{"compound": "a-In–Ga–Zn–O with cation ratio In:Ga:Zn = 2:1:3", "system": "O atom (bonded to 2 In and 1 Zn; 3.40 Å from the defect) at an O vacancy holding one H (charge -1; as H on metal; the missing O was bonded to 2 In and 2 Zn; nearest metals Zn at 1.8 Å, Zn at 1.9 Å, In at 2.4 Å, In at 3.1 Å and Zn at 3.5 Å)", "method": "LAK on r²SCAN geometries", "remark": "such values missed their lab check; a learned potential made the glass; the structure isn't a minimum in HSE06; it may ionize in a larger cell; metals trap two of the electrons, and in HSE06 such forms are almost never as stable as charge +1", "quadrupole coupling C_Q of ¹⁷O [MHz]": 5.37}
{"compound": "a-In–Ga–Zn–O with cation ratio In:Ga:Zn = 2:3:1", "system": "O atom (bonded to 2 In and 1 Ga at 1.81 to 2.13 Å), quenched sample no. 6, free of defects", "method": "r²SCAN with semicore states", "remark": "such values missed their lab check; a learned potential made the glass", "quadrupole coupling C_Q of ¹⁷O [MHz]": 5.25}
{"compound": "amorphous In-Ga-O with In:Ga = 1:2", "system": "O atom (bonded to 1 In and 2 Ga; 3.08 Å from the defect) at interstitial H (charge -1; as H on metal; nearest metals Ga at 1.5 Å, Ga at 2.5 Å, Ga at 3.0 Å, Ga at 3.1 Å and Ga at 3.3 Å)", "method": "r2SCAN", "remark": "such values missed their lab check; a learned potential made the glass; usually not the lowest form at this charge", "quadrupole coupling C_Q of ¹⁷O [MHz]": 5.59, "field-gradient asymmetry η": 0.15}
{"compound": "amorphous In-Zn-O with In:Zn = 1:1", "system": "O atom (bonded to 1 In and 3 Zn; 3.20 Å from the defect) at an O vacancy holding one H (charge +1; as H on metal; the missing O was bonded to 1 In and 2 Zn; nearest metals Zn at 1.8 Å, In at 2.1 Å, Zn at 2.4 Å, Zn at 3.4 Å and Zn at 3.5 Å)", "method": "LAK on r²SCAN geometries", "remark": "such values missed their lab check; a learned potential made the glass; the structure isn't a minimum in HSE06", "quadrupole coupling C_Q of ¹⁷O [MHz]": 2.39}
{"compound": "amorphous In-Ga oxide (In:Ga = 3:1)", "system": "O atom (bonded to 1 In and 2 Ga; 3.66 Å from the defect) at interstitial H (charge +1; as a hydroxyl; nearest metals Ga at 2.2 Å, In at 2.6 Å, In at 2.6 Å, In at 2.7 Å and In at 2.7 Å)", "method": "LAK on r²SCAN geometries", "remark": "such values missed their lab check; a learned potential made the glass", "quadrupole coupling C_Q of ¹⁷O [MHz]": 4.54}
{"compound": "amorphous In-Ga-O with In:Ga = 1:5", "system": "O atom (bonded to 1 In and 2 Ga at 1.84 to 2.14 Å) (the higher in coupling of 2 such), quenched sample no. 3, free of defects", "method": "r²SCAN with semicore states", "remark": "such values missed their lab check; a learned potential made the glass", "quadrupole coupling C_Q of ¹⁷O [MHz]": 5.88}
{"compound": "amorphous In-Ga-O with In:Ga = 2:1", "system": "O atom (bonded to 1 In and 2 Ga; 2.57 Å from the defect) at an O vacancy holding one H (charge -1; as H on metal; the missing O was bonded to 2 In and 2 Ga; nearest metals In at 1.6 Å, In at 2.0 Å, Ga at 2.2 Å, Ga at 3.0 Å and Ga at 3.3 Å)", "method": "r2SCAN", "remark": "such values missed their lab check; a learned potential made the glass; it may ionize in a larger cell; metals trap two of the electrons, and in HSE06 such forms are almost never as stable as charge +1; includes a lasting rearrangement of the glass", "quadrupole coupling C_Q of ¹⁷O [MHz]": -4.82, "field-gradient asymmetry η": 0.88}
{"compound": "amorphous In-Zn-O with In:Zn = 1:5", "system": "O atom (bonded to 4 Zn; 3.28 Å from the defect) at interstitial H (charge -1; as H on metal; nearest metals Zn at 1.7 Å, In at 1.9 Å, Zn at 2.7 Å, Zn at 2.8 Å and Zn at 3.0 Å)", "method": "HSE06 on r²SCAN geometries", "remark": "such values missed their lab check; a learned potential made the glass; usually not the lowest form at this charge; includes a lasting rearrangement of the glass", "quadrupole coupling C_Q of ¹⁷O [MHz]": -2.28}
{"compound": "amorphous Ga-Zn-O with Ga:Zn = 1:1", "system": "O atom (bonded to 1 Ga and 3 Zn; 3.62 Å from the defect) at an O vacancy (charge 0; the missing O was bonded to 2 Ga and 1 Zn; nearest metals Ga at 1.2 Å, Ga at 1.7 Å, Zn at 2.7 Å, Ga at 3.1 Å and Zn at 3.3 Å)", "method": "HSE06 on r²SCAN geometries", "remark": "such values missed their lab check; a learned potential made the glass", "quadrupole coupling C_Q of ¹⁷O [MHz]": 4.21}
{"compound": "a-In–Ga–Zn–O with cation ratio In:Ga:Zn = 3:2:1", "system": "O atom (bonded to 2 In and 1 Ga; 2.63 Å from the defect) at an O vacancy with one H 6.8 Å away (charge +1; as H on metal; the missing O was bonded to 2 In, 1 Ga and 1 Zn; the metals nearest to the vacant site are Zn at 1.9 Å, In at 1.9 Å, Ga at 2.3 Å, In at 2.5 Å and In at 3.4 Å)", "method": "HSE06 on r²SCAN geometries", "remark": "such values missed their lab check; a learned potential made the glass; includes a lasting rearrangement of the glass", "quadrupole coupling C_Q of ¹⁷O [MHz]": 5.50}
{"compound": "amorphous In-Ga-O with In:Ga = 1:1", "system": "O atom (bonded to 2 In and 1 Ga; 2.88 Å from the defect) at an O vacancy (charge 0; the missing O was bonded to 1 In and 2 Ga; nearest metals Ga at 1.4 Å, In at 1.9 Å, Ga at 2.2 Å, In at 3.6 Å and Ga at 3.7 Å)", "method": "LAK on r²SCAN geometries", "remark": "such values missed their lab check; a learned potential made the glass", "quadrupole coupling C_Q of ¹⁷O [MHz]": 5.23}
{"compound": "amorphous InGaZnO4 with a low mass density of 4.75 g cm⁻³", "system": "O atom (bonded to 2 In and 2 Zn; 2.68 Å from the defect) at an O vacancy (charge +2; the missing O was bonded to 3 In and 1 Ga; nearest metals In at 2.0 Å, In at 2.2 Å, Ga at 2.4 Å, In at 2.8 Å and Zn at 3.6 Å)", "method": "LAK on r²SCAN geometries", "remark": "such values missed their lab check; a learned potential made the glass; includes a lasting rearrangement of the glass; the sign means little, as η is near 1", "quadrupole coupling C_Q of ¹⁷O [MHz]": -3.51}
{"compound": "amorphous Ga-Zn-O with Ga:Zn = 5:1", "system": "O atom (bonded to 2 Ga and 1 Zn; 3.13 Å from the defect) at an O vacancy holding two H (charge +2; as one H on metal and a hydroxyl; the missing O was bonded to 3 Ga; nearest metals Ga at 1.6 Å, Ga at 2.6 Å, Ga at 3.0 Å, Ga at 3.3 Å and Ga at 3.3 Å)", "method": "HSE06 on r²SCAN geometries", "remark": "such values missed their lab check; a learned potential made the glass", "quadrupole coupling C_Q of ¹⁷O [MHz]": 4.88}
{"compound": "amorphous Ga-Zn-O with Ga:Zn = 1:2", "system": "O atom (bonded to 2 Ga and 1 Zn; 3.25 Å from the defect) at an O vacancy holding one H (charge +1; as H on metal; the missing O was bonded to 1 Ga and 3 Zn; nearest metals Ga at 1.8 Å, Zn at 2.3 Å, Zn at 2.4 Å, Zn at 2.5 Å and Zn at 3.6 Å)", "method": "LAK on r²SCAN geometries", "remark": "such values missed their lab check; a learned potential made the glass; the sign means little, as η is near 1", "quadrupole coupling C_Q of ¹⁷O [MHz]": 3.93}
{"compound": "amorphous Ga-Zn oxide (Ga:Zn = 2:1)", "system": "O atom (bonded to 3 Ga; 1.64 Å from the defect) at interstitial H (charge -1; as a hydroxyl; nearest metals Zn at 2.3 Å, Ga at 2.4 Å, Ga at 2.5 Å, Ga at 2.7 Å and Ga at 2.8 Å)", "method": "HSE06 on r²SCAN geometries", "remark": "such values missed their lab check; a learned potential made the glass; metals trap two of the electrons; includes a lasting rearrangement of the glass", "quadrupole coupling C_Q of ¹⁷O [MHz]": 4.77}
{"compound": "a-In–Ga–Zn–O with cation ratio In:Ga:Zn = 2:1:1", "system": "O atom (bonded to 2 In and 1 Ga; 3.38 Å from the defect) at an O vacancy with one H 2.6 Å away (charge -1; as H on metal; the missing O was bonded to 3 In; the metals nearest to the vacant site are In at 1.7 Å, In at 1.8 Å, In at 2.3 Å, In at 3.1 Å and Ga at 3.4 Å)", "method": "LAK on r²SCAN geometries", "remark": "such values missed their lab check; a learned potential made the glass; it may ionize in a larger cell; metals trap two of the electrons, and in HSE06 such forms are almost never as stable as charge +1", "quadrupole coupling C_Q of ¹⁷O [MHz]": 4.54}
{"compound": "amorphous-phase In2O3", "system": "O atom (bonded to 3 In; 3.15 Å from the defect) at interstitial H (charge -1; as a hydroxyl; nearest metals In at 2.6 Å, In at 2.7 Å, In at 2.8 Å, In at 2.8 Å and In at 2.9 Å)", "method": "LAK on r²SCAN geometries", "remark": "such values missed their lab check; a learned potential made the glass; metals trap two of the electrons, and in HSE06 such forms are almost never as stable as charge +1; includes a lasting rearrangement of the glass; the sign means little, as η is near 1", "quadrupole coupling C_Q of ¹⁷O [MHz]": -3.56}
{"compound": "a-In–Ga–Zn–O with cation ratio In:Ga:Zn = 3:1:1", "system": "O atom (bonded to 4 In; to 3 In without the defect; 3.95 Å from the defect) at interstitial H (charge -1; as a hydroxyl; nearest metals In at 2.4 Å, In at 2.7 Å, In at 2.7 Å, In at 3.0 Å and Ga at 3.2 Å)", "method": "r2SCAN", "remark": "such values missed their lab check; a learned potential made the glass; the structure isn't a minimum in HSE06; it may ionize in a larger cell; metals trap two of the electrons, and in HSE06 such forms are almost never as stable as charge +1; the sign means little, as η is near 1", "quadrupole coupling C_Q of ¹⁷O [MHz]": 3.05, "field-gradient asymmetry η": 0.95}
{"compound": "a-In–Ga–Zn–O with cation ratio In:Ga:Zn = 10:1:1", "system": "O atom (bonded to 2 In and 1 Ga; 2.02 Å from the defect) at interstitial H (charge -1; as a hydroxyl; nearest metals Ga at 2.7 Å, Zn at 2.7 Å, In at 2.8 Å, In at 3.0 Å and In at 3.2 Å)", "method": "HSE06 on r²SCAN geometries", "remark": "such values missed their lab check; a learned potential made the glass; it may ionize in a larger cell; metals trap two of the electrons, and in HSE06 such forms are almost never as stable as charge +1; includes a lasting rearrangement of the glass", "quadrupole coupling C_Q of ¹⁷O [MHz]": 4.19}
{"compound": "amorphous In-Zn-O with In:Zn = 5:1", "system": "O atom (bonded to 4 In and 1 Zn at 2.11 to 2.47 Å), quenched sample no. 3, free of defects", "method": "LAK on r²SCAN geometries", "remark": "such values missed their lab check; a learned potential made the glass", "quadrupole coupling C_Q of ¹⁷O [MHz]": -2.50}
{"compound": "a-In–Ga–Zn–O with cation ratio In:Ga:Zn = 5:1:6", "system": "O atom (bonded to 3 In and 1 Zn; 2.98 Å from the defect) at an O vacancy with one H 3.3 Å away (charge -1; as H on metal; the missing O was bonded to 2 In and 2 Zn; the metals nearest to the vacant site are In at 1.6 Å, Zn at 1.8 Å, Zn at 2.0 Å, Zn at 2.3 Å and Zn at 3.6 Å)", "method": "r2SCAN", "remark": "such values missed their lab check; a learned potential made the glass; it may ionize in a larger cell; metals trap two of the electrons, and in HSE06 such forms are almost never as stable as charge +1", "quadrupole coupling C_Q of ¹⁷O [MHz]": 2.58, "field-gradient asymmetry η": 0.20}
{"compound": "a-In–Ga–Zn–O with cation ratio In:Ga:Zn = 1:2:1", "system": "O atom (bonded to 1 Ga and 3 Zn at 1.85 to 2.21 Å), quenched sample no. 8, free of defects", "method": "r²SCAN with semicore states", "remark": "such values missed their lab check; a learned potential made the glass", "quadrupole coupling C_Q of ¹⁷O [MHz]": -2.90}
{"compound": "amorphous In-Zn-O with In:Zn = 1:3", "system": "O atom (bonded to 1 In and 3 Zn; 3.75 Å from the defect) at interstitial H (charge +1; as a hydroxyl; nearest metals Zn at 2.4 Å, Zn at 2.4 Å, Zn at 2.6 Å, Zn at 2.6 Å and In at 2.6 Å)", "method": "r2SCAN", "remark": "such values missed their lab check; a learned potential made the glass", "quadrupole coupling C_Q of ¹⁷O [MHz]": 1.64, "field-gradient asymmetry η": 0.47}
{"compound": "amorphous Ga-Zn-O with Ga:Zn = 1:5", "system": "O atom (bonded to 4 Zn; 3.64 Å from the defect) at interstitial H (charge +1; as a hydroxyl; nearest metals Zn at 2.4 Å, Zn at 2.4 Å, Zn at 2.5 Å, Zn at 2.6 Å and Zn at 2.8 Å)", "method": "r2SCAN", "remark": "such values missed their lab check; a learned potential made the glass; includes a lasting rearrangement of the glass", "quadrupole coupling C_Q of ¹⁷O [MHz]": 1.48, "field-gradient asymmetry η": 0.69}